DFT-PBEsol gives Mg2NiGa3 (space group Cmcm) a volume of 16 Å³/atom.
DFT-HSE06 predicts that Sb substituting for Te in W2Se3Te (space group Pmm2) (1 in 4) (remark: doubtful: it includes the strain energy of another functional's geometry) has a substitution energy of 1.4 eV.